formula; space group; case; theory; remark; result
Ni2HfSi2; I4/mmm, no. 139; -; r2SCAN+rVV10; -; DOS near EF (about ±0.4 eV) 0.538 states/eV per atom
Sn2Si2CGe3; Cmm2, no. 35; -; PBEsol+D3; -; DOS near EF (about ±0.4 eV) 0.056 states/eV per atom
GaAgPt2; P4/mmm, no. 123; neutral Ag-on-Ga antisite defect, periodic cell with 32 atoms; r2SCAN+SOC; -; DOS near EF (about ±0.4 eV) 0.258 states/eV per atom
Pd2La3Ge4; C2/m, no. 12; -; r2SCAN; -; DOS near EF (about ±0.4 eV) 0.518 states/eV per atom
LaPd3Sn; Imma; -; r2SCAN; -; "DOS near EF (about ±0.4 eV) 0.496 states/eV per atom; highest zone-center phonon frequency of the computed cell 240.4 1/cm"
In4CuPd; I422, no. 97; -; AM05; -; DOS near EF (about ±0.4 eV) 0.388 states/eV per atom
YMnPt6; P4/mmm; Fe substituting for Pt (next to 8 Pt and 4 Y), 1 in 24; HSE06; -; "DOS near EF (about ±0.4 eV) 0.464 states/eV per atom; spin polarization ratio near the Fermi energy -7.19 %; total spin magnetic moment of the cell 26.59 μB; maximum site-projected spin moment 4.411 μB"
WC-type NbN; -; Mo dopant on a Nb site, dopant: Mo, 12.5%; r2SCAN; -; DOS near EF (about ±0.4 eV) 0.158 states/eV per atom
SnAg4Au4; I4/mmm, no. 139; neutral Au vacancy, periodic cell with 27 atoms; PBEsol; -; DOS near EF (about ±0.4 eV) 0.286 states/eV per atom
Hf3C2Sb; P63/mmc, no. 194; -; HSE06; -; DOS near EF (about ±0.4 eV) 0.261 states/eV per atom
Ag3Y3Cd2Mg4; Imm2, no. 44; -; PBEsol; -; "DOS near EF (about ±0.4 eV) 0.478 states/eV per atom; arithmetic mean of the Voigt and Reuss shear moduli 27.94 GPa; Young's modulus (Voigt–Reuss–Hill average) 73.06 GPa; highest zone-center phonon frequency of the computed cell 263.6 1/cm; ΔH_mix relative to Mg2YAg (F-43m) and Cd2YAg (F-43m) 8.534 meV per atom; νH 0.307"
Ta3TiMg3N8; R-3m, no. 166; neutral Ta vacancy, periodic cell with 30 atoms; r2SCAN; -; DOS near EF (about ±0.4 eV) 0.202 states/eV per atom
In2Pt2Sr; P-1, no. 2; -; HISS; -; DOS near EF (about ±0.4 eV) 0.382 states/eV per atom
Al8Cu4Zr; C2/m, no. 12; Zn dopant on an Al site (12-fold site), site fraction 1/16; PBEsol; -; DOS near EF (about ±0.4 eV) 0.315 states/eV per atom
GaFrP; Immm, no. 71; neutral Fr vacancy, periodic cell with 30 atoms; HSE06; -; DOS near EF (about ±0.4 eV) 0.159 states/eV per atom
Ba4As; Pm-3m, no. 221; Ge dopant on an As site, dopant: Ge, 12.5%; rev-vdW-DF2; -; DOS near EF (about ±0.4 eV) 1.157 states/eV per atom
Heusler GaMnCo2; Fm-3m, no. 225; Zn dopant on a Co site, site fraction 1/16; r2SCAN; -; "DOS near EF (about ±0.4 eV) 0.654 states/eV per atom; spin polarization ratio near the Fermi energy 6.66 %; total spin magnetic moment of the cell 37.34 μB; maximum site-projected spin moment 3.153 μB"
ordered SnS1.5Te0.5; P3m1, no. 156; -; LDA; -; DOS near EF (about ±0.4 eV) 0.243 states/eV per atom
Ti8C5; R-3m, no. 166; -; r2SCAN+D3(BJ); doubtful: the average over energy may be far from the value at the Fermi level itself, and can even change the other way; DOS near EF (about ±0.4 eV) 0.466 states/eV per atom
Hf2Se3; R-3; S substituting for Se, 8.33% S; TM; -; DOS near EF (about ±0.4 eV) 0.421 states/eV per atom
CuY8Se7; I4/mmm, no. 139; Te dopant on a Se site (site 2 of 2), site fraction 1/14; HISS; -; DOS near EF (about ±0.4 eV) 0.366 states/eV per atom
Mo5Pt4; I4/mmm; neutral Mo vacancy (next to 6 Mo and 6 Pt), 27-atom cell; r2SCAN+SOC; -; DOS near EF (about ±0.4 eV) 0.841 states/eV per atom
CuAgBa2; Pmc21, no. 26; -; r2SCAN+SOC; -; DOS near EF (about ±0.4 eV) 0.681 states/eV per atom
Cu2RuBa3O9; P-3m1, no. 164; neutral O vacancy (next to 1 Cu and 1 Ru), periodic cell with 30 atoms; r2SCAN; -; "DOS near EF (about ±0.4 eV) 0.337 states/eV per atom; maximum site-projected spin moment 1.309 μB"